Simulation summary

Sc4InGaN2 (P-6m2) | DFT (PBEsol) | elastic constant C33: 218.2 GPa | elastic constant C44: 70.13 GPa | Poisson's ratio (Hill average): 0.223 | longitudinal speed of sound in a polycrystal: 6.501 km/s | transverse speed of sound in a polycrystal: 3.884 km/s | elastic Debye temperature: 507.2 K
MoRu3 (P6_3/mmc) | HSE06 hybrid DFT | elastic constant C33: 665.4 GPa | elastic constant C44: 190.2 GPa | Poisson's ratio (Hill average): 0.265 | longitudinal speed of sound in a polycrystal: 7.028 km/s | transverse speed of sound in a polycrystal: 3.977 km/s | elastic Debye temperature: 550.4 K
Al2S2Se (I4_1md) | r2SCAN meta-GGA | elastic constant C33: 56.18 GPa | elastic constant C44: 24.43 GPa | Poisson's ratio (Hill average): 0.216 | longitudinal speed of sound in a polycrystal: 4.855 km/s | transverse speed of sound in a polycrystal: 2.920 km/s | elastic Debye temperature: 331.2 K
Hf4FeZn (P4/mmm) | r2SCAN meta-GGA (remark: doubtful: a missing or small moment may come from starting with too little spin, or none) | elastic constant C33: 175.0 GPa | elastic constant C44: 77.85 GPa
Nb6Mn7 (R-3m) | DFT (PBEsol) | elastic constant C33: 368.2 GPa | elastic constant C44: 68.47 GPa | Poisson's ratio (Hill average): 0.354 | longitudinal speed of sound in a polycrystal: 6.299 km/s | transverse speed of sound in a polycrystal: 2.992 km/s | elastic Debye temperature: 419.1 K
Hf4AlC2Se (P-6m2) | DFT (PBEsol) | elastic constant C33: 287.5 GPa | elastic constant C44: 127.1 GPa | Poisson's ratio (Hill average): 0.196 | longitudinal speed of sound in a polycrystal: 5.331 km/s | transverse speed of sound in a polycrystal: 3.280 km/s | elastic Debye temperature: 428.7 K
LaCoBN (P4/nmm) | DFT (PBEsol) | elastic constant C33: 291.0 GPa | elastic constant C44: 70.18 GPa | Poisson's ratio (Hill average): 0.307 | longitudinal speed of sound in a polycrystal: 6.184 km/s | transverse speed of sound in a polycrystal: 3.263 km/s | elastic Debye temperature: 468.5 K
In6GaAs7 (R3m) | DFT (PBEsol) | elastic constant C33: 106.6 GPa | elastic constant C44: 24.28 GPa | Poisson's ratio (Hill average): 0.293 | Vickers hardness (empirical estimate): 4.110 GPa
Sn5Te7 (P-3m1) | DFT-LDA | elastic constant C33: 46.17 GPa | elastic constant C44: 9.23 GPa | Poisson's ratio (Hill average): 0.400
ZrPtS3Te (P3m1) | rev-vdW-DF2 | elastic constant C33: 35.48 GPa | elastic constant C44: 13.81 GPa | Poisson's ratio (Hill average): 0.237
Sr2IrGe (R3m) | DFT (PBEsol) | elastic constant C33: 30.73 GPa | elastic constant C44: 3.25 GPa | Poisson's ratio (Hill average): 0.343
Co2PtAl3 (P4/mmm) | DFT (PBEsol) | elastic constant C33: 256.6 GPa | elastic constant C44: 118.3 GPa | Poisson's ratio (Hill average): 0.279 | longitudinal speed of sound in a polycrystal: 6.138 km/s | transverse speed of sound in a polycrystal: 3.400 km/s | elastic Debye temperature: 488.8 K